According to LC-ωPBE-D3(BJ)/SMD//B3LYP-D4, the aqueous cleavage of the Si-N bond of Si(OPO(OH)2)(OH)2-NHSiH3 (a cluster model of nitride in phosphoric acid) by HO2⁻ (keeping its O-O bond) (3 further explicit waters, etchant at 1 mol/L, an alternative to the lowest path found, associative path) (remark: this method missed its lab check; ωB97M-V's Si-N barriers are far below those from measured etch rates) has a largest free energy barrier at 25 °C measured from the reactants or any preceding minimum of 64.2 kJ/mol.
At the RPBE//rev-vdW-DF2 level, Mo(CH2CHCH2)Cp(CO)2 adsorbed on Mo(111) (remark: the same calculation in rev-vdW-DF2 missed its lab check on binding energies; some starts fell apart, so it may be short-lived) shows a free energy of adsorption with harmonic vibrational contributions at 200 °C and 10 Pa of -0.57 eV, a free energy of adsorption with harmonic vibrational contributions at 300 °C and 10 Pa of -0.22 eV and a free energy of adsorption with harmonic vibrational contributions at 400 °C and 10 Pa of 0.11 eV.